Computed values

Compound; Case; Functional; Remark; Result
Ir(acac)(CO)₂ on the Al-precovered Ir(211) slab, 4.4 Al nm⁻²; 1.82 nm² cell, acac: acetylacetonate; rev-vdW-DF2; an adsorbed state may be short-lived; "longest C-C bond length in the adsorbate 1.50 Å; Ir-O bond length of the adsorbed species 2.34 Å; longest C-O bond length in the adsorbate 1.30 Å; longest Ir-C bond length in the adsorbate 1.90 Å"
Sc(cyclo[CCHCHCHCH])CpCl adsorbed on Sc/Si-terminated ScSi(010) (axes c < a < b); -; rev-vdW-DF2; -; "longest C-C bond length in the adsorbate 1.43 Å; Sc-Cl bond length of the adsorbed species 2.60 Å"
Co(acac)2 adsorbed on Co/Si-terminated CoSi(100) precovered with 1.9 acac per nm²; 1.56 nm² cell, acac: acetylacetonate; rev-vdW-DF2; -; "longest C-C bond length in the adsorbate 1.50 Å; longest Co-O bond length in the adsorbate 1.85 Å; C-O bond length of the adsorbed species 1.29 Å"
Rh(hfac)(CO)2 adsorbed on Rh(211) precovered with 11.2 B per nm²; 1.78 nm² cell, hfac: hexafluoroacetylacetonate; rev-vdW-DF2; -; "longest C-C bond length in the adsorbate 1.54 Å; longest C-F bond length in the adsorbate 1.37 Å"